Calculated properties

With HSE06, we obtain for BeZn3S2Se2 (Amm2) a calculated minimum vertical band gap of 3.167 eV. With GGA-PBEsol, we obtain for Na2Ga2S2TeSe (Pm) a calculated energy gap of 0.42 eV.